Calculated properties

Compound & Space group & System & Method & Remark & Result \\
\hline
Zn$_{6}$Sb$_{3}$As & R$\bar{3}$m & - & r2SCAN & - & density of states within about 0.2 eV of the Fermi level 0.267 states/eV per atom \\
Ti$_{3}$VSi$_{2}$Ge$_{2}$ & Pmmm & +0.8% (001) biaxial strain & r2SCAN & doubtful: the average over energy may be far from the value at the Fermi level itself, and can even change the other way & density of states within about 0.2 eV of the Fermi level 0.585 states/eV per atom \\
CrCo$_{3}$Tl$_{2}$Se$_{4}$ (chromium cobalt thallium selenide) & P$\bar{4}$m2 & under +2.4% shear between [110] and [001] & LDA & doubtful & density of states within about 0.2 eV of the Fermi level 0.527 states/eV per atom; spin polarisation near the Fermi level 39.30 %; largest spin moment on one atom 2.537 μB \\
PdCoGe$_{4}$ (palladium cobalt germanide) & R$\bar{3}$m & P = 10 GPa & PBEsol & - & density of states within about 0.2 eV of the Fermi level 0.282 states/eV per atom \\